aqueous cleavage of the Zn-O bond of Zn(OH)(H2O)2-OIn(OH)2(H2O) (a cluster model of an oxide of In, Ga, Zn or Sn, such as IGZO or ITO) by F⁻, 3 further explicit waters, etchant at 1 mol/L, a path on which the metal first binds the new group by LC-ωPBE-D3(BJ)/SMD//B3LYP-D4 (remark: this method missed its lab check; the metal has fewer neighbors than in many solids, so may react far more easily than its film; the metal may hold too few waters; ωB97M-V's barriers on metals are below measured ones; forms with a further bridge, which can be much lower, were left out) -> ΔG‡ at 25 °C (maximum rise in G from the reactants or any prior minimum) 39.0 kJ/mol, base-10 logarithm of the per-bond Eyring rate in s⁻¹ at 25 °C and an etchant concentration of 1 mol L⁻¹ 6.0
the aqueous cleavage of the Si-N bond of Si(OSiH3)3-NHSiH3 (a cluster model of silicon oxynitride) by OH⁻, 3 further explicit waters, etchant at 1 mol/L, associative path by ωB97M-V/C-PCM//B3LYP-D4 (remark: this method missed its lab check; ωB97M-V's Si-N barriers are far below those from measured etch rates) -> ΔG‡ at 25 °C (maximum rise in G from the reactants or any prior minimum) 38.8 kJ/mol, base-10 logarithm of the per-bond Eyring rate in s⁻¹ at 25 °C and an etchant concentration of 1 mol L⁻¹ 6.0
the aqueous cleavage of the Si-Si bond of Si(OSiH3)2(SiH3)-SiH3 (a cluster model of silicon under its native oxide) by OH⁻, 3 further explicit waters, etchant at 1 mol/L, associative path by r²SCAN-D4/SMD//B3LYP-D4 (remark: this method missed its lab check; rough, as its top isn't a saddle) -> ΔG‡ at 25 °C (maximum rise in G from the reactants or any prior minimum) 34.0 kJ/mol, base-10 logarithm of the per-bond Eyring rate in s⁻¹ at 25 °C and an etchant concentration of 1 mol L⁻¹ 6.8
breaking of the Si-Ge bond in a cluster model of SiGe, SiH(GeH3)(SiH3)-GeH3, on reaction with OH⁻ in the aqueous phase, 3 further explicit waters, etchant at 1 mol/L, direct path with no adduct by ωB97M-V/C-PCM//B3LYP-D4 (remark: this method missed its lab check; ωB97M-V's barriers for Ge and SiGe are far above those from measured etch rates) -> ΔG‡ at 25 °C (maximum rise in G from the reactants or any prior minimum) 64.5 kJ/mol, base-10 logarithm of the per-bond Eyring rate in s⁻¹ at 25 °C and an etchant concentration of 1 mol L⁻¹ 1.5
the aqueous cleavage of the Si-O bond of SiH3-OH by HF with H3O⁺, 3 further explicit waters, etchant at 1 mol/L, its parts already together, associative path by ωB97M-V/SMD//B3LYP-D4 (remark: this method missed its lab check) -> ΔG‡ at 25 °C (maximum rise in G from the reactants or any prior minimum) 45.6 kJ/mol, log10 of the Eyring rate constant per bond (s⁻¹) at 25 °C and 1 M preassociated etchant 4.8
aqueous cleavage of the Si-Si bond of SiH(OH)-SiH2 in the ring SiH(OH)(SiH2)4 (a cluster model of amorphous silicon) by OH⁻, 3 further explicit waters, etchant at 1 mol/L, direct path with no adduct by LC-ωPBE-D3(BJ)/SMD//B3LYP-D4 (remark: this method missed its lab check; a lower path may exist) -> ΔG‡ at 25 °C (maximum rise in G from the reactants or any prior minimum) 78.7 kJ/mol, base-10 logarithm of the per-bond Eyring rate in s⁻¹ at 25 °C and an etchant concentration of 1 mol L⁻¹ -1.0
aqueous cleavage of the Si-C bond of Si(OH)3-CH2SiH3 (a cluster model of SiC or SiCO) by F⁻ with NH4⁺, 3 further explicit waters, etchant at 1 mol/L, its parts already together, associative path by PBE0-D3(BJ)/SMD//B3LYP-D4 (remark: this method missed its lab check) -> ΔG‡ at 25 °C (maximum rise in G from the reactants or any prior minimum) 134.4 kJ/mol, log10 of the Eyring rate constant per bond (s⁻¹) at 25 °C and 1 M preassociated etchant -10.7
hydrolytic cleavage of the titanium–oxygen bond of the TiO2 model compound TiF3-OTi(OH)3 by H3O⁺ in aqueous acid, 3 further explicit waters, etchant at 1 mol/L, hydrolysis by r²SCAN-D4/SMD//B3LYP-D4 (remark: this method missed its lab check; probably too high, as the hydronium must stay beside the bond; the metal has fewer neighbors than in many solids, so may react far more easily than its film; the metal may hold too few waters; ωB97M-V's barriers on metals are below measured ones; forms with a further bridge, which can be much lower, were left out) -> ΔG‡ at 25 °C (maximum rise in G from the reactants or any prior minimum) 54.4 kJ/mol, base-10 logarithm of the per-bond Eyring rate in s⁻¹ at 25 °C and an etchant concentration of 1 mol L⁻¹ 3.3
Si–O bond cleavage in the silicon cluster model SiH(SiH3)2-OH by H3PO4 in aqueous solution, 3 further explicit waters, etchant at 1 mol/L, an alternative to the lowest path found, associative path by LC-ωPBE-D3(BJ)/SMD//B3LYP-D4 (remark: this method missed its lab check; rough, as a constrained structure stands in for a saddle) -> ΔG‡ at 25 °C (maximum rise in G from the reactants or any prior minimum) 55.0 kJ/mol
breaking of the Si-O bond in a cluster model of SiO2, Si(OH)2F-OSiH3, on reaction with HF2⁻ in the aqueous phase, 3 further explicit waters, etchant at 1 mol/L, associative path by r²SCAN-D4/SMD//B3LYP-D4 (remark: this method missed its lab check) -> ΔG‡ at 25 °C (maximum rise in G from the reactants or any prior minimum) 32.5 kJ/mol, base-10 logarithm of the per-bond Eyring rate in s⁻¹ at 25 °C and an etchant concentration of 1 mol L⁻¹ 7.1
aqueous reaction in which HO2⁻ oxidizes the silicon–silicon bond of Si(OH)F-Si on an edge of the hydrogen-capped ten-silicon cage representing the silicon (100) face, 3 further explicit waters, etchant at 1 mol/L, multistep oxidation by r²SCAN-D4/SMD//B3LYP-D4 (remark: this method missed its lab check; rough, as its top isn't a saddle) -> ΔG‡ at 25 °C (maximum rise in G from the reactants or any prior minimum) 37.9 kJ/mol, base-10 logarithm of the per-bond Eyring rate in s⁻¹ at 25 °C and an etchant concentration of 1 mol L⁻¹ 6.1
the aqueous cleavage of the Si-N bond of Si(NHSiH3)2F-NHSiH3 (a cluster model of silicon nitride) by HF with acetic acid, 3 further explicit waters, etchant at 1 mol/L, its parts already together, associative path by ωB97M-V/SMD//B3LYP-D4 (remark: this method missed its lab check; ωB97M-V's Si-N barriers are far below those from measured etch rates) -> ΔG‡ at 25 °C (maximum rise in G from the reactants or any prior minimum) 45.7 kJ/mol, log10 of the Eyring rate constant per bond (s⁻¹) at 25 °C and 1 M preassociated etchant 4.8
the aqueous cleavage of the B-F bond of [B(OH)F2-F]⁻ by OH⁻, 3 further explicit waters, etchant at 1 mol/L, an alternative to the lowest path found, direct path with no adduct by r²SCAN-D4/SMD//B3LYP-D4 (remark: this method missed its lab check; continuum solvation is poor at so high a charge) -> ΔG‡ at 25 °C (maximum rise in G from the reactants or any prior minimum) 120.8 kJ/mol
aqueous cleavage of the B-N bond of B(NH2)(OH)-NHB(NH2)2 (a cluster model of boron nitride) by HF2⁻, 3 further explicit waters, etchant at 1 mol/L, associative path by PBE0-D3(BJ)/SMD//B3LYP-D4 (remark: this method missed its lab check) -> ΔG‡ at 25 °C (maximum rise in G from the reactants or any prior minimum) 56.3 kJ/mol, base-10 logarithm of the per-bond Eyring rate in s⁻¹ at 25 °C and an etchant concentration of 1 mol L⁻¹ 2.9
Si–Si bond-breaking reaction of Si(SiH3)F2-SiH3, a cluster model for silicon, with HF plus HCl in water, 3 further explicit waters, etchant at 1 mol/L, its parts already together, an alternative to the lowest path found, direct path with no adduct by PBE0-D3(BJ)/SMD//B3LYP-D4 (remark: this method missed its lab check) -> ΔG‡ at 25 °C (maximum rise in G from the reactants or any prior minimum) 113.5 kJ/mol
reaction of the SiO2 model cluster Si(OH)2F-OSiH3 with HF2⁻ and NH4⁺ in water that breaks the Si–O bond, 3 further explicit waters, etchant at 1 mol/L, its parts already together, associative path by PBE0-D3(BJ)/SMD//B3LYP-D4 (remark: this method missed its lab check) -> ΔG‡ at 25 °C (maximum rise in G from the reactants or any prior minimum) 43.9 kJ/mol, log10 of the Eyring rate constant per bond (s⁻¹) at 25 °C and 1 M preassociated etchant 5.1